First-principles data

We ran RPBE//rev-vdW-DF2 on the reaction Al(CH3)ClI* → Al(CH3)I* + Cl* on Al-terminated D023-ZrAl3(110) (remark: this method puts whole depositions too far uphill) and found that its ΔEr (each adsorbed species calculated separately) is -0.10 eV.

We ran RPBE//rev-vdW-DF2 on the reaction W(CH3)6* + H* → W(CH3)5* + CH4* on W(110) (remark: this method puts whole depositions too far uphill) and found that its ΔEr (each adsorbed species calculated separately) is -2.66 eV.

When cyclo[CH(O)CHCHCHCH]_ad → CHCHCHCHCHO_ad on the (111) surface of Pt is calculated with rev-vdW-DF2 (remark: not checked against measurements), the ΔEr (each adsorbed species calculated separately) is -0.12 eV.

When the ligand transfer F* + HCOOH → HCOO* + HF, which hands HCOO to a top Li atom (originally bonded to 5 F) on LiF (100) (1.18 nm² supercell) is calculated with ωB97M-V//r²SCAN+rVV10 (remark: not checked against measurements; the ligand ends on another atom), the net reaction energy including product desorption, relative to the separated reactants is 0.58 eV.

When the reaction AlCpCl2* → AlCpCl* + Cl* on Al/Cu-terminated θ-CuAl2(101) is calculated with RPBE//rev-vdW-DF2 (remark: this method puts whole depositions too far uphill), the ΔEr (each adsorbed species calculated separately) is -0.15 eV.

When the etch step (*Ge)2(*GeCl)SiCl + H(g) → (*Ge)2SiHCl + *GeCl• (H• breaking the Si-Ge dimer bond, from the Si side) on (100) surface of Si0.5Ge0.5 in the 2×1 reconstruction with one Cl at each end of every dimer (initial-state d(Si–Cl) = 2.04 Å, d(Si–Ge) = 2.38, 2.39, 2.46 Å, broken bond 2.46 Å, 1.22 nm² surface cell) is calculated with rev-vdW-DF2//r²SCAN+rVV10 (remark: not checked against measurements; one random arrangement of the alloy), the E(product) − E(separated reactants) is -1.57 eV.

When the decomposition of surface-bound CH3CH2I to surface-bound C2H5 and I on Ir(111) with 11.6 coadsorbed F atoms per nm² (supercell area of 1.03 nm²) is calculated with RPBE//rev-vdW-DF2 (remark: not checked against measurements), the ΔEr (each adsorbed species calculated separately) is -0.60 eV.

When the etch step Cl2(g) → 2 Cl (each on 1 Ta) (Cl2 breaking its Cl-Cl bond) on bare cubic TaN(100), distorted (1.54 nm² cell) is calculated with RPBE//r²SCAN+rVV10 (remark: not checked against measurements; its electronic state is in doubt; the ideal slab's distortion is peculiar to this cell), the E(product) − E(separated reactants) is -4.51 eV.

When the decomposition of CH3C(O)CHCCH* to CH2C(O)CHCCH* and H* on the Sc/Si-terminated (010) surface of ScSi indexed with c < a < b is calculated with RPBE//rev-vdW-DF2 (remark: not checked against measurements), the ΔEr (each adsorbed species calculated separately) is 0.37 eV.

When the reaction SiH3* → SiH2* + H* (decomposition of an adsorbed fragment; the group's H moves to a surface N atom that is two bonds from its site, and its Si atom bonds to a surface In atom that is three or more bonds from its site) at two bonded surface atoms (In-H and N-SiH3) on otherwise clean InN(10-10) surface (1.61 nm² supercell) is calculated with RPBE//r²SCAN+rVV10 (remark: not checked against measurements; other bonds change too; the product isn't quite the equation's), the E_rxn is 0.25 eV.

When the reaction Si-O + HCl → Si-Cl + H-O of one molecule with one Si-O bond in amorphous Si4O5N2 (at one 1.64 Å bond picked for a low transition state and for a low product, with the attacked Si bonded to 3 O and 1 N, and the leaving O to 2 Si at an angle of 94° to the bond) is calculated with r²SCAN on r²SCAN+rVV10 geometries (remark: the same calculation in r2SCAN+rVV10 missed its lab check on reaction energies; a learned potential made the glass), the energy change on reaction, starting from the free gas and the gas-free glass (negative when favoured) is -0.24 eV.

We ran optB88-vdW//rev-vdW-DF2 on Si2H6* → SiH3SiH2* + H* on the Si-terminated NbSi2(10-12) surface with 7.8 CH3/nm² preadsorbed (supercell area of 1.53 nm²) (remark: not checked against measurements; the surface itself rearranges; an adsorbed state may be short-lived; it may split as it lands; the layer rearranges into a higher form than its reference, and a lower one may exist; may include a further rebuilding of the surface) and found that its ΔEr (each adsorbed species calculated separately) is -0.44 eV.

When the reaction O-SiH2I* + OH → O-SiH2(OH)* + I (ligand's substitution by a radical; following O-H* + SiH2I2 → O-SiH2I* + HI; the grafted Si is bonded to one O of the surface) on SiO2(101) surface (α-cristobalite) bearing 4.9 OH/nm² as single silanols (1.63 nm² supercell) is calculated with HSE06-D3(BJ)//r²SCAN+rVV10 with a CCSD(T) cluster correction (remark: not checked against measurements; the products apart lie too high, without the free I atom's spin-orbit coupling), the overall reaction energy, from separated reactants to separated products is -2.20 eV and the E_des (product) is 0.17 eV.

When the reaction Cu(P(CH3)3)(acac)* → Cu(acac)* + P(CH3)3* on Al/Cu-terminated η2-CuAl(001) (axes b < c < a) (acac: acetylacetonate) is calculated with rev-vdW-DF2 (remark: this method puts whole depositions too far uphill), the ΔEr (each adsorbed species calculated separately) is -0.35 eV.

When the reaction Hf(NH3)I2* → Hf(NH2)I2* + H* on Hf/N-terminated HfN(100) is calculated with r²SCAN+rVV10//rev-vdW-DF2 (remark: this method puts whole depositions too far uphill), the ΔEr (each adsorbed species calculated separately) is -1.54 eV.

We ran r²SCAN+rVV10//rev-vdW-DF2 on the elementary step CHCHCCHCHC* + * → CHCHCCH* + CHC* on Rh(100) (remark: not checked against measurements) and found that its ΔEr (each adsorbed species calculated separately) is -0.25 eV.